Calculated properties

We ran PBEsol on a two-dimensional (2D) nanosheet of stannous oxide (with the lattice vectors of PbO) (remark: doubtful) and found that its hole mass (harmonic mean over directions) is 1.815 m_e.
We ran PBEsol on WMoO4 in P-6m2 and found that its hole mass (harmonic mean over directions) is 0.486 m_e.
We ran r2SCAN on ordered Cd0.5Zn0.5S in R3m (-2.4% [0001] uniaxial strain, lateral dimensions fixed) and found that its hole mass (harmonic mean over directions) is 0.400 m_e, its energy relative to the unstrained cell is 5.655 meV/atom and its uniaxial stress, positive in tension is -3.068 GPa.
We ran r2SCAN on VTaO5 in Pmm2 (shear strain of +4.5% between the [010] and [001] directions) and found that its hole mass (harmonic mean over directions) is 2.491 m_e, its energy relative to the unstrained cell is 4.997 meV/atom and its shear stress is 2.733 GPa.
When Zn3BeS4 in P3m1 (biaxially strained by -1% in the (11-20) plane) is calculated with r2SCAN, the hole mass (harmonic mean over directions) is 0.569 m_e, the energy relative to the unstrained cell is 1.929 meV/atom and the mean in-plane stress, positive in tension is -1.591 GPa.
We ran GLLB-SC on Al3SbAs2 in P3m1 (biaxially strained by -4.5% in the (0001) plane) and found that its hole mass (harmonic mean over directions) is 0.268 m_e.
When ordered Sn0.1Si0.4Ge0.5 in I-4 (ε_[001] = -0.8%, uniaxial) is calculated with r2SCAN, the hole mass (harmonic mean over directions) is 0.172 m_e, the energy relative to the unstrained cell is 0.532 meV/atom and the uniaxial stress, positive in tension is -0.864 GPa.
We ran PBE+D3(BJ) on ordered ZnS0.5Te0.5 in P3m1 and found that its hole mass (harmonic mean over directions) is 0.244 m_e.